Computed values

We ran SOGGA on Ti4C2PSe [P-6m2] and found that its N(E) within ~0.2 eV of EF is 0.412 states/eV per atom. When monoclinic PdAu2Sn6 (100) [C2/m] (15.1 Å film) is calculated with hybrid DFT (HSE06), the N(E) within ~0.2 eV of EF is 0.396 states/eV per atom. When the (100) surface of ZrPdAg [I4mm] (8.7 Å film) is calculated with r²SCAN+SOC, the N(E) within ~0.2 eV of EF is 0.857 states/eV per atom. When Y3Pt2PdIn2Sn [Amm2] is calculated with DFT-PBEsol (remark: doubtful), the N(E) within ~0.2 eV of EF is 0.465 states/eV per atom. We ran DFT (LDA) on rhombohedral BaHfP2 (11-20) [R-3m] (9.7 Å film) and found that its N(E) within ~0.2 eV of EF is 0.273 states/eV per atom. When orthorhombic HfAu5 (010) [Cmmm] (12.0 Å film) is calculated with HISS, the N(E) within ~0.2 eV of EF is 0.386 states/eV per atom. We ran DFT (r2SCAN) on tetragonal BaAu3Si (100) [I4mm] (9.3 Å film) and found that its N(E) within ~0.2 eV of EF is 0.497 states/eV per atom. When tetragonal LaCo2As2 (101) [I4/mmm] (11.2 Å film) is calculated with DFT-PBEsol, the N(E) within ~0.2 eV of EF is 0.628 states/eV per atom, the spin polarisation in the vicinity of the Fermi level is 7.78 % and the highest spin magnetic moment among all atomic sites is 0.759 μB. We ran DFT (LDA) on the (100) surface of BaPd2InGe [P4/nmm] (4.5 Å film) and found that its N(E) within ~0.2 eV of EF is 0.436 states/eV per atom. When the (001) surface of Zr5Ni2 [C2/c] (9.3 Å film) is calculated with hybrid DFT (HSE06), the N(E) within ~0.2 eV of EF is 0.773 states/eV per atom. We ran DFT (r2SCAN) on a (001)-oriented slab of MoCoGe (about 14 Å thick (on the ordered crystal's own axes)) (remark: doubtful: the cells may be in different spin or electronic states, so their differences needn't come from the stated change) and found that its N(E) within ~0.2 eV of EF is 0.858 states/eV per atom. We ran DFT (r2SCAN) on tetragonal ScTi2PtN (100) [I4/mcm] (8.5 Å film) and found that its N(E) within ~0.2 eV of EF is 0.551 states/eV per atom. When hexagonal Hf2ZnC [P63/mmc] is calculated with hybrid DFT (HSE06), the N(E) within ~0.2 eV of EF is 0.375 states/eV per atom. We ran EV93 on a (110)-oriented slab of CaMgY2 (about 8 Å thick (on the ordered crystal's own axes), with Sr for the outermost Ca) and found that its N(E) within ~0.2 eV of EF is 1.531 states/eV per atom. When tetragonal WRu2Al [P4/mmm] is calculated with r²SCAN+rVV10, the N(E) within ~0.2 eV of EF is 0.521 states/eV per atom and the average vF is 5.213 10⁵ m/s. We ran PBEsol+SOC on tetragonal NpOS (100) [P4/nmm] (9.4 Å film) (remark: doubtful: the cells may be in different spin or electronic states, so their differences needn't come from the stated change) and found that its N(E) within ~0.2 eV of EF is 1.623 states/eV per atom, its highest spin magnetic moment among all atomic sites is 2.927 μB and its maximum magnitude of the site-projected orbital moment is 2.879 μB.